Calculated properties

Compound & Symmetry & System & Functional & Computed band gap Eg [eV] & expt. \\
\hline
In₅N₂P₂Sb & R3m & external pressure of 4 GPa & DFT (PBEsol) & 0.00 & - \\
Sn₃WS₆Se₂ & Pm & - & MGGAC & 0.00 & - \\
PrMg₆Ca & P6̄m2 & - & HISS & 0.00 & - \\
C₂H₈ClNOGe & P1̄ & - & r²SCAN+rVV10 & 4.37 & - \\
SnCdAg₂STe₃ & P1 & - & evGW0@r²SCAN & 0.65 & - \\
PtSrF₆ & Fm3̄m & +4.5% biaxial strain parallel to (001), zero out-of-plane strain & DFT (PBEsol) & 2.40 & - \\
AlGa₂N₂Sb & Imm2 & in the unit cell of Ga₂AlN₂As & HSE06 hybrid DFT & 0.00 & - \\
WMoSSe2Te & P3m1 & - & rev-vdW-DF2 & 0.00 & - \\
Zr₄Mg₂CN & P3̄m1 & - & r²SCAN-L & 0.00 & - \\
PtSn₂HfS₈ & P3m1 & +3.6% biaxial strain parallel to (0001), zero out-of-plane strain & evGW0@PBEsol & 1.29 & - \\
SrCa4Ag5 & P4/mmm & - & PBEsol+SOC & 0.00 & - \\
Fe₂WCSn & P4/mmm & +2% equibiaxial strain in (001) & HSE06 hybrid DFT & 0.00 & - \\
FePt3Ni4 & Immm & - & DFT (PBEsol) & 0.00 & - \\
HfMoNb & P4/nmm & - & SCAN+rVV10 & 0.00 & - \\
Sc₃LuC₃ & Cc & - & HSE06 hybrid DFT & 1.03 & - \\
PtSe2 & R-3m & - & HSE06 hybrid DFT & 0.43 & PtSe2 (1T, P-3m1): band gap 0.62 eV (film, bilayer, scanning tunneling spectroscopy) \\